| compound | symmetry | case | functional | remark | result | measured |
|---|---|---|---|---|---|---|
| orthorhombic CaAg2Ga | Pnma | (100) slab, 7.7 Å thick film | r2SCAN | - | surface energy 0.95 J m-2 | - |
| tetragonal Ag4CuAuV2Te8 | I-4m2 | - | PBEsol | - | lowest photon energy hν with α ≥ 10 μm⁻¹ 1.172 eV; reflectance at 589 nm 36.43 %; refractive index n (λ = 589 nm) 2.672; absorption index k at 589 nm 1.825; refractive index n (λ = 193 nm) 1.977; absorption index k at 193 nm 2.050 | - |
| rhombohedral La3YO6 | R-3 | point defect Ca_La, 1 out of 12 | HSE06 | - | calculated widest DOS gap near the Fermi level EF 3.780 eV; calculated occupied-unoccupied gap 1.491 eV; net μ_spin per cell 1 Bohr magnetons; largest atomic spin magnetic moment 0.534 Bohr magnetons | - |
| tetragonal CaAg2Zn2 | I4/mmm | - | r2SCAN | - | DOS within ~0.2 eV of EF 0.412 states/eV per atom | - |
| tetragonal Cd2GeSe4 | I-4 | - | r2SCAN | - | calculated widest DOS gap near the Fermi level EF 1.443 eV; calculated occupied-unoccupied gap 1.443 eV | - |
| ZrNbTi6Si8 | P2/m | neutral Ti vacancy (site 3 of 4), 32-atom cell | TM | - | DOS within ~0.4 eV of EF 0.604 states/eV per atom | - |
| tetragonal Ru2IrCuAl4 | P4/mmm | - | r2SCAN | - | a 4.245 Å; unit-cell parameter c 5.879 Å | - |
| L12 TiCo3 | Pm-3m | point defect Ir_Co, 1 out of 24 | SevenNet-l3i5 (machine-learned potential) | - | substitutional energy -0.31 eV | - |
| rhombohedral SrIrCuZn | R3m | (11-20) slab, 8.6 Å thick film | optB88-vdW | doubtful: it includes the strain energy of another functional's geometry | surface energy 1.13 J m-2 | - |
| monoclinic BaAuFeF6 | C2 | - | HSE06 | doubtful: two programs disagree under PBEsol | largest atomic spin magnetic moment 4.352 Bohr magnetons | - |
| monoclinic SrZrGe2O7 | C2 | point defect Ga_Ge, 1 out of 6 | LC-ωPBE | doubtful | calculated widest DOS gap near the Fermi level EF 8.017 eV | - |
| cubic Laves phase YbFe2 | Fd-3m | neutral point defect Va_Yb, 24-atom supercell, Yb-rich conditions | PBEsol | - | E_form 2.37 eV | - |
| Ba3Sr3AgZn2 | P31m | neutral Sr-on-Ba antisite, 27-atom cell | r2SCAN | - | DOS within ~0.4 eV of EF 1.142 states/eV per atom | - |
| BaCaSnP2 | Cmc21 | - | PBEsol | - | volume per atom 27.4 Å³/atom | - |
| Cd4Zn3S4Se3 | R3m | neutral Cd vacancy (site 1 of 4), 42-atom cell | r2SCAN | - | average outward relaxation of the first-neighbor shell around the defect -0.111 Å; largest host-atom relaxation distance 0.194 Å | - |
| chalcopyrite copper gallium telluride | I-42d | point defect Pt_Ga, 1 out of 8 | r2SCAN | - | calculated widest DOS gap near the Fermi level EF 0.312 eV; calculated occupied-unoccupied gap 0.000 eV | CuGaTe2 (I-42d): band gap 1.24 eV (300 K, p-type) |